Computed values

Q: What does r2SCAN give for the (1 1 1) facet of Mn₄GeSi in #99?
A: The surface energy is 1.43 J/m2.

Q: What does r2SCAN give for the (3 1 2̄) facet of La₃CaSb₄S₁₂ in #1 (remark: perhaps lowered by a distortion)?
A: The surface energy is 0.37 J/m2.

Task: estimate the r2SCAN+rVV10 result for the (3 3 1) facet of SnZnRu₂ in #225.
Answer: surface energy 2.18 J/m2

Task: estimate the r2SCAN result for the (1 1 0) facet of Ag₄SiO₄ in #86.
Answer: surface energy 0.66 J/m2

Task: estimate the r2SCAN result for the (101̄2) facet of Mo₃Y₂N₆ in #193.
Answer: surface energy 1.82 J/m2

Task: estimate the r2SCAN+rVV10 result for the (1 1̄ 0) facet of Al₂Hg₃Mg₂Li₂S₉ in #1.
Answer: surface energy 0.61 J/m2

Task: estimate the r2SCAN result for the (0 0 1) facet of LiNa₁₄ in #87.
Answer: surface energy 0.23 J/m2

Task: estimate the r2SCAN+rVV10 result for the (0 1 0) facet of Zn₈Hg₇GdPSe₈S₇ in #8.
Answer: surface energy 0.54 J/m2